With hybrid DFT (HSE06), we obtain for Ca3SbBrCl2 in P4/mmm a heat of formation of -1.96 eV atom⁻¹.
Calculations on Sc4ZnAs4S in R3m, #160 with DFT (LDA) yield a heat of formation of -0.84 eV atom⁻¹.
Calculations on CsRbO2Cl in Cm with WC (remark: doubtful: it includes the strain energy of another functional's geometry) yield a heat of formation of -1.26 eV atom⁻¹.
Calculations on AsSb3Se4Te2 in R3m, #160 with hybrid DFT (HSE06) (remark: doubtful: it includes the strain energy of another functional's geometry) yield a heat of formation of -0.11 eV atom⁻¹.
Calculations on AlSr2O4 in I4/mmm, #139 with WC yield a heat of formation of -2.99 eV atom⁻¹.
With DFT (LDA), we obtain for ZrNa2Se3 in C2/m, #12 (remark: doubtful: it includes the strain energy of another functional's geometry) a heat of formation of -1.31 eV atom⁻¹.
Calculations on BaCdIn3 in I-4m2 with hybrid DFT (HSE06) yield a heat of formation of -0.44 eV atom⁻¹.
Calculations on Ti3NbC4 in Cmmm, #65 with hybrid DFT (HSE06) yield a heat of formation of -0.98 eV atom⁻¹.